Q: What does HSE06 ΔSCF on r2SCAN+rVV10 geometries give for a surface O atom (bonded to H and Si, and to Hf of the adsorbate; level with the adsorbate-free surface's top heavy atom) beside the adsorbed product of the step O-Hf(NEtMe)3* + tBuOH → O-Hf(NEtMe)2(OtBu)* + HNEtMe (earlier: Hf(NEtMe)4 binds at O-H and loses NEtMe as HNEtMe) on α-cristobalite SiO2(101) surface with 4.9 single silanol groups per nm² (coverage 0.61 per nm²) (remark: its lab check passed, but had no case like this; the product may have lower forms)?
A: The O 1s binding energy (referenced to the vacuum level of the adsorbate-free surface, calibrated to one measured line) is 538.79 eV and the O 1s binding energy shift relative to the substrate peak is 0.83 eV.

Q: What does r2SCAN ΔSCF on r2SCAN+rVV10 geometries give for hydroxylated wurtzite ZnO(0001) (5.6 bridging OH/nm²) (remark: the slab has an unscreened polarization field)?
A: The O 1s binding energy (interior line, about 5 Å deep, referenced to the vacuum level, calibrated to one measured line) is 533.28 eV.

Task: estimate the PBEsol ΔSCF on r2SCAN+rVV10 geometries result for an O atom (bonded to Ru, and to 3 Mo of the surface; one of 3 alike) of intact adsorbed RuO4 on pristine molybdenum (110) substrate (coverage 0.89 per nm²) (remark: its lab check passed, but had no case like this; partly dissociated, with a bond stretched by over 18%; at best metastable, as a reacted form is lower).
Answer: BE(O 1s) relative to the Fermi edge with single-line experimental calibration 531.17 eV

Q: What does PBEsol ΔSCF on r2SCAN+rVV10 geometries give for an O atom (in C3H6O2; bonded to H and C) of reacted EtCOOH (inserted into a surface Si-Si bond) on Si(100)-(2×1), with one H on each dimer atom (coverage 0.85 per nm²) (remark: other products may be lower)?
A: The O 1s binding energy (referenced to the vacuum level of the adsorbate-free surface, calibrated to one measured line) is 537.54 eV.

Task: estimate the r2SCAN ΔSCF on r2SCAN+rVV10 geometries result for an O atom (bonded to C, and to Zn of the surface) of intact adsorbed CO2 on clean surface of InGaZnO4 in the amorphous phase (coverage 0.86 per nm²) (remark: its lab check passed, but had no case like this; one small patch, and a learned potential made the glass; a bond of the surface opens).
Answer: O 1s binding energy (referenced to the vacuum level of the adsorbate-free surface, calibrated to one measured line) 537.95 eV, O 1s binding energy shift relative to the substrate peak 1.91 eV, initial-state contribution to the substrate-referenced oxygen 1s binding-energy shift 0.67 eV and ΔBE_final(O 1s) vs. substrate peak 1.24 eV

Q: What does PBEsol ΔSCF on r2SCAN+rVV10 geometries give for a surface O atom (bonded to H and 2 Al, and to Hf of the adsorbate; donating an H bond to O; level with the adsorbate-free surface's top heavy atom; one of 2 alike) beside the adsorbed product of the step O-H* + Hf(MeCp)2Me(OMe) → O-Hf(MeCp)2(OMe)* + CH4 on (0001)-oriented α-Al2O3 with its surface hydroxylated to 15.3 bridging OH per nm² (coverage 0.73 per nm²) (remark: its lab check passed, but had no case like this; the product may have lower forms)?
A: The O 1s binding energy (referenced to the vacuum level of the adsorbate-free surface, calibrated to one measured line) is 535.77 eV and the O 1s binding energy shift relative to the substrate peak is 1.43 eV.

Task: estimate the HSE06 ΔSCF on r2SCAN+rVV10 geometries result for an O atom (in C4H10AlO; bonded to C and Al; accepting 3 H bonds from N) of the adsorbed product of the step N-H* + AlMe2(OiPr) → N-AlMe(OiPr)* + CH4 on β-Si3N4(0001) surface with 6.0 NH2 and 6.0 NH groups per nm² (coverage 0.67 per nm²) (remark: its lab check passed, but had no case like this; the product may have lower forms).
Answer: O 1s binding energy (referenced to the vacuum level of the adsorbate-free surface, calibrated to one measured line) 534.70 eV

Q: What does PBEsol ΔSCF on r2SCAN+rVV10 geometries give for an O atom (bonded to H and C, and to Mg of the surface; donating an H bond to O) of intact adsorbed acetylacetone (enol) on clean MgO(100) surface (coverage 0.71 per nm²) (remark: at best metastable, as a reacted form is lower; less sure, as electrons probably drifted into a level that the hole pulls down)?
A: The O 1s binding energy (referenced to the vacuum level of the adsorbate-free surface, calibrated to one measured line) is 538.56 eV and the O 1s binding energy shift relative to the substrate peak is 4.52 eV.

Task: estimate the PBEsol ΔSCF on r2SCAN+rVV10 geometries result for an O atom (bonded to C and Hf) of intact adsorbed Hf(OMe)4 on pristine ruthenium (0001) substrate (coverage 0.99 per nm²) (remark: its lab check passed, but had no case like this; the hole is probably overscreened in this small cell).
Answer: BE(O 1s) relative to the Fermi edge with single-line experimental calibration 531.40 eV

Q: What does r2SCAN ΔSCF on r2SCAN+rVV10 geometries give for an O atom (in OH; bonded to H, and to Ta of the surface) of reacted acetic acid (split into C2H3O (on Ta) and OH (on Ta)) on distorted cubic TaN(100) without adsorbates (coverage 0.65 per nm²) (remark: its lab check passed, but had no case like this; the thin slab distorts; the surface is metastable, as it has a lower form; the slab is probably too thin, so it may be 0.4 eV off; other products may be lower)?
A: The BE(O 1s) relative to the Fermi edge with single-line experimental calibration is 531.41 eV.

Q: What does HSE06 ΔSCF on r2SCAN+rVV10 geometries give for a surface O atom (bonded to O and 3 Hf; 2.2 Å below the adsorbate-free surface's top heavy atom; one of 2 alike) beside reacted ClF3 (split into ClF2 (on Hf) and F (on Hf)) on HfO2(-111) (monoclinic, hydroxylated, 2.3 terminal OH nm⁻² + 2.3 bridging OH nm⁻²) (coverage 0.76 per nm²) (remark: its lab check passed, but had no case like this; other products may be lower; less sure, as electrons probably drifted into a level that the hole pulls down)?
A: The O 1s binding energy (referenced to the vacuum level of the adsorbate-free surface, calibrated to one measured line) is 537.73 eV and the O 1s binding energy shift relative to the substrate peak is 2.53 eV.

Task: estimate the RPBE ΔSCF on r2SCAN+rVV10 geometries result for an O atom (in C5MoO5; bonded to C; O-C 1.14 Å; one of 2 alike) of the adsorbed product of the step Mo(CO)6 → Mo(CO)5* + CO* on pristine platinum (111) substrate (coverage 0.94 per nm²) (remark: its lab check passed, but had no case like this; the program warned about the relaxation's electronic state; the product may have lower forms).
Answer: BE(O 1s) relative to the Fermi edge with single-line experimental calibration 531.98 eV

Task: estimate the RPBE ΔSCF on r2SCAN+rVV10 geometries result for an O atom (in MoO2; bonded to Mo) of the adsorbed product of the step MoO2Cl* → MoO2* + Cl* (earlier: MoO2Cl2 dissociates at its bond to Cl) on bare Ir(111) (coverage 0.98 per nm²) (remark: its lab check passed, but had no case like this; the product may have lower forms).
Answer: BE(O 1s) relative to the Fermi edge with single-line experimental calibration 529.11 eV

Task: estimate the LAK ΔSCF on r2SCAN geometries result for an O atom (bonded to 1 Ti at 1.83 Å and 1 Ta at 1.86 Å with an angle of 121°; 1.8 Å into the amorphous Ta2O5 from the electrode's outer plane) in a stack of amorphous Ta2O5 film with TiN(001) top and bottom electrodes and 5.2 × 10¹⁴ cm⁻² of extra oxygen (remark: atoms' shifts narrowly missed their lab check; one small model of the interface; the oxide's binding energies are probably too high).
Answer: O 1s XPS peak position in binding energy (EF = 0, calibrated to one measured peak) 529.76 eV

Task: estimate the PBEsol ΔSCF on r2SCAN geometries result for an added O atom (bonded to 1 Ti at 1.76 Å and 1 Zr at 2.00 Å with an angle of 135°; 1.8 Å into the monoclinic ZrO2(010) from the electrode's outer plane) at interstitial O (1.8 Å into the monoclinic ZrO2(010) from the electrode's outer plane) in a stack of TiN(001)/m-ZrO2(010)/TiN(001) stack with 5.5 extra O atoms per nm² (remark: atoms' shifts narrowly missed their lab check; one small model of the interface; includes a wider rearrangement of the stack; the oxide's binding energies are probably too high).
Answer: O 1s XPS peak position in binding energy (EF = 0, calibrated to one measured peak) 529.50 eV

Task: estimate the HSE06 ΔSCF result for the mean line of the regular O atoms inside the amorphous HfO2 in a stack of amorphous HfO2 on an amorphous InGa3Zn2O8 substrate (remark: one small model of the interface; includes this model's interface dipole).
Answer: O 1s BE vs. amorphous InGa3Zn2O8 VBM (calibrated to one measured line) 527.16 eV